GaAl2P3 [I-4m2]; PET-OMat-S (machine-learned potential); C44 61.39 GPa
Fe2Co3Ni3 [P-4m2]; PET-OMat-S (machine-learned potential); C44 138.1 GPa
Cu2ClI [P4mm]; MACE-MPA-0+D3(BJ) (machine-learned potential); C44 9.47 GPa; VRH Poisson's ratio 0.331
In2TeSe [R3m]; PET-OMat-S+D3(BJ) (machine-learned potential); C44 11.15 GPa; VRH Poisson's ratio 0.261